First-principles data

Q: What does r2SCAN+rVV10 give for Ba3Mn4Zn4As4Te5 in P42/mmc?
A: The formation energy from the elements is -0.90 eV atom⁻¹.

Q: What does DFT-r2SCAN give for Y2AgIn2 in Cm?
A: The formation energy from the elements is -0.54 eV atom⁻¹.

Task: estimate the DFT-r2SCAN result for triclinic K₄Pt₅I₆Cl₁₂ in P1̄.
Answer: formation energy from the elements -0.99 eV atom⁻¹

Q: What does DFT-r2SCAN give for monoclinic Ba₂SiSb₆ in C2/c?
A: The formation energy from the elements is -0.56 eV atom⁻¹.

Q: What does DFT-r2SCAN give for BaSrGa2Se5 in C2/c?
A: The formation energy from the elements is -1.47 eV atom⁻¹.

Q: What does r2SCAN+rVV10 give for chalcopyrite LiInS2 in I-42d?
A: The formation energy from the elements is -1.12 eV atom⁻¹.

Task: estimate the DFT-r2SCAN result for monoclinic SmAgUO₅ in P2₁/c.
Answer: formation energy from the elements -2.87 eV atom⁻¹

Q: What does DFT-r2SCAN give for TaGaC in I4/mmm?
A: The formation energy from the elements is -0.40 eV atom⁻¹.

Task: estimate the DFT-HSE06 result for tetragonal Sr₃Tc₂O₇ in I4/mmm.
Answer: formation energy from the elements -2.39 eV atom⁻¹

Q: What does DFT-r2SCAN give for orthorhombic MnCo₂Ir in Pmmm?
A: The formation energy from the elements is -0.21 eV atom⁻¹.

Q: What does r2SCAN+U give for triclinic K₂Co(SeO₄)₂·2H₂O in P1̄?
A: The formation energy from the elements is -1.29 eV atom⁻¹.

Q: What does r2SCAN+rVV10 give for tetragonal La₂Yb₂Te₅ in P4̄m2?
A: The formation energy from the elements is -1.83 eV atom⁻¹.

Q: What does DFT-r2SCAN give for monoclinic Ag₂Zn₂SiO₅ in P2₁/c?
A: The formation energy from the elements is -1.57 eV atom⁻¹.

Task: estimate the DFT-r2SCAN result for Fe4AlGeO8 in P213.
Answer: formation energy from the elements -1.87 eV atom⁻¹

Task: estimate the r2SCAN+rVV10 result for monoclinic AlNbIrTe₅ in P2₁/m.
Answer: formation energy from the elements -0.46 eV atom⁻¹

Task: estimate the r2SCANh result for triclinic BaIr₂O₅ in P1̄.
Answer: formation energy from the elements -1.49 eV atom⁻¹